DFT results

monoclinic Ta3NbN4O4 (Cm)
functional: PBE
ΔE_mix vs. C2/m TaNO and C2/m NbNO: 4.374 meV atom⁻¹